Computed values

Compound	System	Functional	Remark	net Ru deposition per ALD cycle at 300 °C [atoms/nm²]	net Si deposition per ALD cycle at 300 °C [atoms/nm²]
thermal RuSi ALD with RuCl₄ in the first half-cycle and SiH₃Cl in the second on the Ru/Si-terminated RuSi(110) substrate (CsCl structure type)	doses: 10 Pa for 2 s then 100 Pa for 10 s, with 5 s purges	a mean-field microkinetic model on optB88-vdW//rev-vdW-DF2 (worse than guessing on published processes)	this model missed its lab check; growth from the precursor alone may be false; some by-products' volatility is assumed; self-limited growth, off the film's composition; the amount may depend on the film's assumed reach	13	20